Computed values

At the harmonic transition-state theory on optB88-vdW//rev-vdW-DF2 level, the reaction dmap* → CH3N(CH3)CH2C(CH3)O* + H* on Al/Ni-terminated NiAl(110) precovered with 6.4 O per nm² (0.94 nm² cell, dmap: 1-dimethylamino-2-propoxide) (remark: the same calculation in rev-vdW-DF2 missed its lab check on clean surfaces' barriers; the surface itself rearranges; the layer rearranges into a higher form than its reference, and a lower one may exist; the barrier may be too high, as the path starts above the reactants' lowest state; the search may have missed a lower arrangement of the layer) shows a log10 of the reverse rate constant in s⁻¹ at 300 °C, per site at unit coverages of 8.7. According to transition-state theory on PBEsol, a single Mg adatom at an A step (with a square microfacet) of Hf(0001) (remark: the same calculation in r2SCAN+rVV10 missed its lab check on barriers) has a terrace hopping rate per path at 25 °C of 1.2e+11 s⁻¹. According to rev-vdW-DF2, the reaction Mo((CH3)3CN)2(N(CH3)2)2* → Mo((CH3)3CN)2(CH3NCH2)(N(CH3)2)* + H* on Mo(321) precovered with 16.2 B per nm² (1.67 nm² cell) (remark: this method missed its lab check on clean surfaces' barriers; an adsorbed state may be short-lived; the barrier may be far too high, as the path may not begin at the reactant's lowest pose; only an estimate, as no saddle converged) has an activation barrier relative to the adsorbed reactant of 1.52 eV. According to HSE06, a Ga vacancy near the interface of Si3N4 on the polar faces of Al0.25Ga0.75N (3.9 Å into the Al0.25Ga0.75N from interface 2, the N face, (000-1), of Al0.25Ga0.75N against Si3N4, at a site bonded to 4 N) (remark: one site in one model; the defect moves or rebonds away from this site; this method missed its lab check) has a +3/+1 trap level above the valence band edge of amorphous Si$_3$N$_4$ of 0.59 eV and a depth of the (+3/+1) defect level below the conduction band edge of amorphous Si$_3$N$_4$ of 3.86 eV. At the TASK level, C on O's site with added H near the interface of amorphous Al2O3 on bixbyite In2O3(001) (2.5 Å into the bixbyite In2O3 from interface 1) (remark: one site in one model; the passivant doesn't stay bonded at the defect; includes a wider rearrangement of the stack; its depth differs with its charge; the same calculation in HSE06 missed its lab check) shows an ε(+3/-1) relative to the valence band maximum of bixbyite In$_2$O$_3$ of 2.01 eV. At the r²SCAN+rVV10 level, the reaction SnH2* → SnH* + H* (decomposition of an adsorbed fragment; the group's H moves to a surface Si atom that is two bonds from its site) bridging the two atoms of one dimer (Si and Si) on otherwise adsorbate-free Si$_{0.5}$Ge$_{0.5}$(001) 2×1 surface, epitaxially strained to Si (−2.0%) (in-plane supercell area 2.36 nm²) (remark: one random arrangement of the alloy) shows a transition-state interatomic distance of the H–Si bond made in the reaction of 1.98 Å, a d(Sn–H) at the TS (bond cleaved) of 1.87 Å and a lower bound on the magnitude of the imaginary frequency at the transition state of 166 1/cm. At the PBEsol on HSE06 geometries level, a Si dangling bond (backed by one Ge, one O and one Si) with added Cl (charge 0; 0.2 Å into the Si0.5Ge0.5 from the Si0.5Ge0.5/SiO2 interface at the channel's upper face; nearest its centre are Cl at 1.0 Å, Si at 1.0 Å and O at 2.3 Å) in a stack of HfO$_2$/SiO$_2$ bilayer on (001)-oriented Si$_{0.5}$Ge$_{0.5}$ epitaxially strained to the Si lattice (remark: atoms' shifts narrowly missed their lab check; one small model of the interface; the alloy is an ordered stand-in) shows an initial-state O 1s BE with the defect minus that without it, for one atom 3.5 Å from the defect center of 0.00 eV, an initial-state Si 2p BE with the defect minus that without it, for one atom 3.6 Å from the defect center of -0.05 eV, an initial-state Si 2p BE with the defect minus that without it, for one atom 3.7 Å from the defect center of -0.01 eV, an initial-state O 1s BE with the defect minus that without it, for one atom 3.8 Å from the defect center of -0.04 eV, an initial-state O 1s BE with the defect minus that without it, for one atom 3.9 Å from the defect center of -0.04 eV and a change in Si 2p binding energy on introducing the defect (initial-state model, single atom, lower in value of 2 kinds of site 3.9 Å from the defect centre) of -0.02 eV. At the HSE06 level, an O vacancy with added N near the interface of amorphous Al2O3 on β-Ga2O3(-201) (1.1 Å into the amorphous Al2O3 from interface 1) (remark: one site in one model) shows a total spin moment in charge state +3 of 0.00 μ_B, a shortest bond length of the N atom, to O, charge state +3 of 1.226 Å and an IAO charge of the N atom, charge state +3 of -0.08 e.